BaZnMoF7 in P21/c was studied in r²SCAN, where its mass per unit volume equals 5.18 g/cm^3, its energy relative to the most stable decomposition products equals 0 meV/atom and its cohesive energy of the solid equals 4.63 eV per atom. Within r²SCAN, distrontium cerate (Sr2CeO4) in Pbam is found to have a mass per unit volume of 5.51 g/cm^3, an energy relative to the most stable decomposition products of -36 meV/atom and a cohesive energy of the solid of 6.04 eV per atom. Ca2CoTaO6 in P21/m was studied in r²SCAN, where its mass per unit volume equals 5.96 g/cm^3, its energy relative to the most stable decomposition products equals 61 meV/atom and its cohesive energy of the solid equals 6.18 eV per atom. CaMgSi in Pnma was studied in r²SCAN, where its mass per unit volume equals 2.24 g/cm^3, its energy relative to the most stable decomposition products equals -80 meV/atom and its cohesive energy of the solid equals 3.32 eV per atom. Cs4BaI5 in I4/m was studied in r²SCAN, where its mass per unit volume equals 3.94 g/cm^3, its energy relative to the most stable decomposition products equals 71 meV/atom, its cohesive energy of the solid equals 2.78 eV per atom and its DOS at the Fermi level equals 0.53 per eV per atom. Within r²SCAN, YWN3 in C2/c is found to have a mass per unit volume of 6.88 g/cm^3, an energy relative to the most stable decomposition products of 16 meV/atom and a cohesive energy of the solid of 6.49 eV per atom. Within r²SCAN, Hf4C3 in C2/c is found to have a mass per unit volume of 12.47 g/cm^3, an energy relative to the most stable decomposition products of -6 meV/atom and a DOS at the Fermi level of 0.247 per eV per atom. ScRu4Ga3 in Im-3m was studied in r²SCAN, where its mass per unit volume equals 9.70 g/cm^3, its energy relative to the most stable decomposition products equals 9 meV/atom, its cohesive energy of the solid equals 5.16 eV per atom and its DOS at the Fermi level equals 0.78 per eV per atom.